First-principles data

formula & symmetry & functional & remark & result \\
\hline
monoclinic Y₆GeBi₂Te₃ & C2/m, #12 & r²SCAN+rVV10 & - & enthalpy of formation -1.40 eV per atom \\
AgPH2Se4 & P1 & DFT-r2SCAN & - & closest H–Se contact distance 1.48 Å; closest P–Se contact distance 2.15 Å; closest Ag–Se contact distance 2.62 Å \\
ScNiAl4 & Pmma & DFT-r2SCAN & - & ⟨q_Bader⟩(Sc) 1.42 e; ⟨q_Bader⟩(Ni) -4.18 e; ⟨q_Bader⟩(Al) 0.69 e \\
orthorhombic V₃Mn₂Al₃ & Immm, #71 & DFT-r2SCAN & - & Curie point 1730 K; magnetic transition temperature from mean-field theory (MFT) 2490 K; ΘCW -2370 K; total magnon bandwidth W_mag 851 meV \\
rhombohedral Na₄Y₃MnS₈ & R3̄m, #166 & DFT-r2SCAN & - & cell volume per atom 21.7 Å^3/atom \\
tetragonal Mg₃InSn₄ & P4/mmm, #123 & DFT-r2SCAN & - & free-carrier plasma energy without interband screening 8.30 eV; smallest principal value of unscreened ħω_p 6.67 eV; lowest volume plasmon energy Ep 12.60 eV; negative of the ratio of the real to the imaginary part of the permittivity at 633 nm 1.3; solar-weighted absorptance of an optically thick sample 17 %; luminous transmittance of a 10 nm thick film 15 % \\
orthorhombic SrAg₂Au₁₀ & Fmmm, #69 & DFT-r2SCAN & - & enthalpy of formation -0.21 eV per atom \\
orthorhombic KBaCrO₄ & Pnma, #62 & DFT-HSE06 & - & largest magnitude of the magnetisation integrated over one Cr-centred atomic sphere 0.77 Bohr magnetons \\
Ba4In2Am2O11 & Amm2 & DFT-r2SCAN & - & cell volume per atom 16.8 Å^3/atom \\
triclinic Ba₁₀YBi₉O₃₀ & P1̄, #2 & r²SCAN + spin-orbit coupling & - & valence-band spin splitting Δv 0.00 meV; valence-band spin-splitting strength αv 0.00 eV Å; spin-splitting energy ΔE (CB) 0.00 meV; k-linear conduction-band spin-splitting coefficient 0.00 eV Å \\
monoclinic PdPt₅B₃ & C2/m, #12 & DFT-r2SCAN & - & reflectance at 450 nm 43 %; reflectance at 550 nm 48 %; reflectance at 633 nm 48 %; reflectance at 650 nm 48 % \\
tetragonal FrPuO₄ & P4/mmm, #123 & DFT-HSE06 & - & theoretical Eg (direct) 2.29 eV \\
tetragonal FeRu₄Al₃ & P4/mmm, #123 & DFT-r2SCAN & metallic, and in good metals electrons carry most of the heat & electronic contribution to the thermal conductivity (WF law, PBEsol, 300 K) 49 W m-1 K-1; ratio of bulk modulus to shear modulus 1.75; P-wave velocity VP 6.83 km s⁻¹; transverse speed of sound 3.89 km s⁻¹; average sound speed v_avg 4.32 km s⁻¹; θ_Debye 546 K; κph,min 1.5 W m-1 K-1 \\
orthorhombic Ga₂Te₂S & Imm2, #44 & r²SCAN+rVV10 & - & principal EFG component Vzz at the S site -14.3 ×10²¹ V/m²; electric field gradient asymmetry η at the sulfur nucleus 0.63; magnitude of e²qQ/h at the S site 24.0 MHz; max. NQR freq. (S) 12.8 MHz \\
triclinic Ag₂Cu(NO₃)₄ & P1̄, #2 & DFT-r2SCAN & - & ratio of bulk modulus to shear modulus 3.41; P-wave velocity VP 2.87 km s⁻¹; transverse speed of sound 1.32 km s⁻¹; average sound speed v_avg 1.48 km s⁻¹; θ_Debye 190 K; κph,min 0.57 W m-1 K-1 \\
CrCoSi & Pnma & DFT-r2SCAN & - & Cr 3d electron count per atom (filled states) 5.1; occupied Cr 3d band center relative to the valence band maximum -2.17 eV; Co 3d electron count per atom (filled states) 8.0; occupied Co 3d band center relative to the valence band maximum -2.12 eV; Si 3p electron count per atom (filled states) 3.1; occupied Si 3p band center relative to the valence band maximum -4.02 eV \\